With DFT (r2SCAN), we obtain for Pd₂Cd₃In₃ (space group Amm2) (remark: doubtful: the cell and its end members may not have kept one structure) an E_mix (ref. PdIn₃ and PdCd₃, both Cmcm) of -5.087 meV per atom.